Simulation summary

According to r2SCAN meta-GGA, a Ga atom (with a share of the trapped electrons; neighbours O at 1.89, 1.90 and 1.95 Å; nearest metal Zn at 2.42 Å; 1.75 Å from the defect) at an O vacancy (charge 0; the missing O was bonded to 1 In, 1 Ga and 1 Zn; nearest metals Zn at 1.7 Å, Ga at 1.7 Å, In at 2.5 Å, Ga at 2.6 Å and In at 2.9 Å) in amorphous InGaZnO₄ (remark: such values missed their lab check; a learned potential made the glass; includes a lasting rearrangement of the glass; the sign means little, as η is near 1) has a C_Q (e²qQ/h) of ⁷¹Ga of 16.4 MHz and an EFG asymmetry parameter η of 0.91.